Calculated properties

Ag2SnAsSe4 (P1), neutral Se vacancy (next to 3 Ag, 2 As and 1 Sn), 32-atom cell; HISS; D(E) averaged from about 0.4 eV below to about 0.4 eV above EF: 0.216 states/eV per atom
Pb2CdSnTe4 (#99), point defect Sn_Pb[0] (site 2 of 2), supercell of 32 atoms; mBEEF; D(E) averaged from about 0.4 eV below to about 0.4 eV above EF: 0.133 states/eV per atom
NbWS3Se, Sb substituting for Se in a sheet, 1 in 6; HSEsol+SOC; D(E) averaged from about 0.4 eV below to about 0.4 eV above EF: 0.285 states/eV per atom
BaAg3In4 (#123), point defect v_Ag[0] (8-fold site), supercell of 32 atoms; HSE; D(E) averaged from about 0.4 eV below to about 0.4 eV above EF: 0.399 states/eV per atom